Simulation summary

When the (11-26) rhombohedral Mn2S3 surface (R-3, rhombohedral) (3 S termination above 4 Mn) is calculated with r2SCAN, the workfunction is 5.42 eV. When the (101) orthorhombic GaCoMn2 surface (Imm2, orthorhombic) (Co termination above Ga) is calculated with r2SCAN, the workfunction is 3.94 eV. When the (001) monoclinic Al9Rh2 surface (P2_1/c, monoclinic) (a half-occupied layer of Rh termination above Al) is calculated with r2SCAN, the workfunction is 3.92 eV. When the (101) surface of C8H8DyNO9 (P-1) (ending in O over O and H) is calculated with r2SCAN+rVV10, the workfunction is 3.23 eV. When the (101) tetragonal GaFeMn surface (I4mm, tetragonal) (Fe termination above Ga) is calculated with r2SCAN, the workfunction is 4.10 eV. When the (101) tetragonal Cr2CeSi2C surface (P4/mmm, tetragonal) (a half-occupied layer of CrC termination above Si) is calculated with r2SCAN, the workfunction is 4.32 eV. When the (110) pseudocubic Si3P4 surface (P-43m, cubic) (SiP2 termination above P) is calculated with r2SCAN, the workfunction is 5.22 eV. We ran r2SCAN on the (111) surface of GdRu2Al10 (Cmcm) (ending in 1.5 Al (out of 2 Al) over 2 Al and GdAl) and found that its workfunction is 4.10 eV. When the (10-10) trigonal Hf2S surface (P-3m1, trigonal) (a half-occupied layer of S termination above Hf) is calculated with r2SCAN, the workfunction is 4.27 eV. We ran r2SCAN on the (111) cubic GaY3N surface (Pm-3m, cubic) (Y3Ga termination above N) and found that its workfunction is 3.58 eV. We ran r2SCAN on the (110) orthorhombic Sn2Li7 surface (Cmmm, orthorhombic) (Li termination above Sn) and found that its workfunction is 3.12 eV. When the (001) tetragonal Al2Co3Si surface (P4/mmm, tetragonal) (Co termination above Si) is calculated with r2SCAN, the workfunction is 4.38 eV. When the (001) tetragonal Zn2AgLa3 surface (P4/mmm, tetragonal) (a half-occupied layer of Ag termination above La) is calculated with r2SCAN, the workfunction is 3.69 eV. When the (100) cubic Al12AuY4 surface (Im-3m, cubic) (a half-occupied layer of Al termination above AuAl8) is calculated with r2SCAN, the workfunction is 4.29 eV. We ran r2SCAN on the (001) tetragonal InMn2Ti3 surface (P4/mmm, tetragonal) (Ti termination above Mn) and found that its workfunction is 3.29 eV. When the (10-10) hexagonal CrScC2 surface (P6_3/mmc, hexagonal) (Cr (out of CrC2) termination above 2 C (out of CrC2) and 2 Sc) is calculated with r2SCAN, the workfunction is 3.18 eV. We ran r2SCAN on the (010) triclinic Al2Co3Si3 surface (P-1, triclinic) (Si termination above Al) and found that its workfunction is 4.52 eV. When the (10-11) trigonal In4Li5 surface (P-3m1, trigonal) (Li termination above In, Li and In) is calculated with r2SCAN, the workfunction is 3.56 eV. When the (103) tetragonal Al2Pt5Y surface (I4/mmm, tetragonal) (Al termination above Pt) is calculated with r2SCAN, the workfunction is 4.60 eV. When the (001) surface of AuSn2 (Pbca) (ending in Sn over Au) is calculated with r2SCAN, the workfunction is 4.35 eV. We ran r2SCAN on the (101) orthorhombic IrNiMg surface (Imma, orthorhombic) (a half-occupied layer of Ni termination above Mg) and found that its workfunction is 3.28 eV. When the (011) monoclinic Sr3Si4P6 surface (P2_1/m, monoclinic) (Sr termination above Sr and SiP2) is calculated with r2SCAN, the workfunction is 3.91 eV. We ran r2SCAN on the (100) tetragonal ZnIr2CaSi surface (P4/nmm, tetragonal) (ZnIr2CaSi termination above ZnIr2CaSi) and found that its workfunction is 4.09 eV. We ran r2SCAN on the (100) tetragonal Ga3IrRh2 surface (P4/mmm, tetragonal) (a half-occupied layer of Ga termination above Rh2Ir) and found that its workfunction is 4.41 eV.